Simulation summary

When the recoil ejection of HfBr from the surface of hydroxylated monoclinic HfO2(001), with 7.6 bridging OH per nm², then modified (OH replaced by Br: 5.7 per nm²) (kick along the outward normal to the group HfBr as a whole with ligands that it shared with its neighbours, which has 4 Hf-O, 1 Hf-Br and 1 Br-Hf bonds to the surface and whose Hf lies 2.67 Å below the highest atom, 1.06 nm² cell at 0 K, one trajectory after a recoil of 15.82 eV, the departing fragment being the kicked atoms with any ligands that hung on them, less any that have broken away) is calculated with r2SCAN molecular dynamics (remark: may be off, as the trajectory didn't conserve energy well), the KE_⊥ of the departing fragment at 167.8 fs is 1.88 eV, the KE_⊥ of the departing fragment at 214.3 fs is 1.27 eV, the KE_⊥ of the departing fragment at 274.3 fs is 0.76 eV, the KE_⊥ of the departing fragment at 332.8 fs is 0.84 eV, the KE_⊥ of the departing fragment at 424.3 fs is 0.64 eV and the KE_⊥ of the departing fragment at 487.3 fs is 0.56 eV.